Simulation summary

| crystal | symmetry | system | theory | remark | result |
|---|---|---|---|---|---|
| ZnCsAs | No. 187 | - | r2SCAN meta-GGA | - | volume 31 Å³ per atom |
| In2Au2MgSr | No. 164 | - | OFR2 | - | density of states within about 0.2 eV of the Fermi level 0.382 states/eV per atom |
| GaPtZrLi | No. 216 | ε_biax = +3% in the (001) plane | PBEsol on HSE06 bands + SOC | - | electron mobility at 300 K (mean over directions) 15.77 cm²/(V s); electron mobility at 300 K (in the strained plane, on average) 16.56 cm²/(V s); electron mobility at 300 K (normal to the strained plane) 14.19 cm²/(V s) |
| Zr3CN | R-3 | - | BLYP | doubtful: it includes the strain energy of another functional's geometry | formation energy -1.0 eV per atom |
| OsRbF6 | No. 166 | - | vdW-DF2 | without LO-TO splitting | highest zone-center phonon frequency 620 cm⁻¹ |
| B2NAs | R3m | - | DFT (PBEsol) | - | calculated band gap 0.0 eV |
| Al5PtCd | No. 123 | - | r2SCAN-L | - | density of states within about 0.2 eV of the Fermi level 0.391 states/eV per atom |
| C4O6 | No. 14 | at a pressure of 4 GPa | HSE06+D3(BJ) | - | calculated smallest direct gap 5.354 eV |